First-principles data

unsupported 12-cation-layer (101) slab cleaved from ferroelectric o-ZrO2 (Pca21), polar axis: c, supercell: 1×2, negative-to-positive face transfer: 1 O²⁻ per 74 Å² by PBEsol on r2SCAN+rVV10 geometries (remark: not checked against measurements) -> surface energy σ (mean of both faces) 1.62 J/m^2, E_rel (reference: bulk monoclinic P21/c) 364.6 meV per cation, bulk energy difference ΔE, parent phase minus monoclinic (P21/c) phase 52.3 meV per cation, E_vac at the face with positive polarisation charge referenced to E_vac at the face with negative polarisation charge 0.52 eV
a free-standing (-101) film of 8 cation layers cut from monoclinic (P21/c) HfO2, in-plane lattice relaxed, with areas as cut, bare by r2SCAN on r2SCAN+rVV10 geometries (remark: not checked against measurements) -> surface energy σ (mean of both faces) 1.54 J/m^2, E_rel (reference: bulk monoclinic P21/c) 417.7 meV per cation, magnitude of the vacuum potential step across the slab 0.00 eV
unsupported 6-cation-layer (100) slab cleaved from ferroelectric o-Hf0.5Zr0.5O2 (Pca21), c-axis polarization, alternating hafnium and zirconium planes, NH3 uptake of 1 per 26 Å² per side by r2SCAN on r2SCAN+rVV10 geometries (remark: not checked against measurements) -> surface energy σ (mean of both faces, relative to the crystal and free NH3 at 0 K) 0.89 J/m^2, relative energy (references: bulk monoclinic P21/c and free NH3, 0 K) 290.9 meV per cation, bulk energy difference ΔE, parent phase minus monoclinic (P21/c) phase 54.6 meV per cation, energy of adsorption on the initially bare film, per NH3 (negative when energetically favoured) -1.132 eV